{"formula": "(111)-oriented TiN terminated by a full monolayer of NH instead of the next plane of nitrogen", "case": "MoF6 adsorbed, supercell area of 0.93 nm²", "xc": "r2SCAN+rVV10", "remark": "not checked against measurements; crowded by its periodic images; the adsorbed molecule is an ion", "molecular adsorption energy (negative if bound) [eV]": -2.10}